{"formula": "Zn3Bi2", "sg": "Pn-3m", "case": "at 3 GPa", "xc": "PW91", "remark": "doubtful", "DOS within ~0.2 eV of EF [states/eV per atom]": 0.279}
{"formula": "Ta4C5", "sg": "I4/m, no. 87", "case": "+2% biaxial strain in the (001) plane, other dimensions held", "xc": "DFT (PBE)", "DOS within ~0.2 eV of EF [states/eV per atom]": 0.360, "elastic strain energy [meV/atom]": 15.81, "average in-plane stress (tensile positive) [GPa]": 9.728}
{"formula": "Cu3Pt2", "sg": "R-3m, no. 166", "xc": "DFT (PBEsol)", "DOS within ~0.2 eV of EF [states/eV per atom]": 0.480}
{"formula": "ZnCuPI", "sg": "Pmm2, no. 25", "case": "at 1 GPa", "xc": "TPSS", "DOS within ~0.2 eV of EF [states/eV per atom]": 0.364, "mean Fermi speed [10⁵ m/s]": 4.509}
{"formula": "Hf2Ti3N5", "sg": "C2/m", "case": "-2.4% biaxial strain in the (001) plane, other dimensions held", "xc": "DFT (PBEsol)", "DOS within ~0.2 eV of EF [states/eV per atom]": 0.376, "average in-plane stress (tensile positive) [GPa]": -18.70}
{"formula": "MnP-type NiGe", "case": "-1% biaxial strain in the (010) plane", "xc": "DFT-LDA", "DOS within ~0.2 eV of EF [states/eV per atom]": 0.315}
{"formula": "Co2Hf", "sg": "Fd-3m, no. 227", "case": "on the lattice of TiCo2", "xc": "r2SCAN meta-GGA", "DOS within ~0.2 eV of EF [states/eV per atom]": 0.870, "spin polarization near the Fermi level [%]": -43.07, "max. atomic spin moment ms [μ_B]": 0.887}
{"formula": "TiNbBa2O6", "sg": "P4/mmm, no. 123", "xc": "SCAN", "DOS within ~0.2 eV of EF [states/eV per atom]": 0.213}
{"formula": "ordered GaAs0.5Sb0.5", "sg": "P3m1, no. 156", "case": "on the lattice of In2AsSb", "xc": "DFT-LDA", "remark": "doubtful", "DOS within ~0.2 eV of EF [states/eV per atom]": 0.077}
{"formula": "RuGe", "sg": "P63/mmc, no. 194", "case": "started as NiAs type", "xc": "DFT (PBE)", "DOS within ~0.2 eV of EF [states/eV per atom]": 0.579}
{"formula": "RuZr3N4", "sg": "P-6m2, no. 187", "xc": "r2SCAN meta-GGA", "DOS within ~0.2 eV of EF [states/eV per atom]": 0.497}
{"formula": "rock-salt TiN", "sg": "Fm-3m", "case": "-1% biaxial strain in the (001) plane", "xc": "DFT (PBEsol)", "DOS within ~0.2 eV of EF [states/eV per atom]": 0.394, "mean Fermi speed [10⁵ m/s]": 7.429, "elastic strain energy [meV/atom]": 4.391, "average in-plane stress (tensile positive) [GPa]": -7.628}